DFT results

Crystal	Symmetry	Functional	Directionally averaged hole effective mass (harmonic mean) [m_e]
mercury cadmium telluride HgCd5Te6	Cm	PBEsol	0.089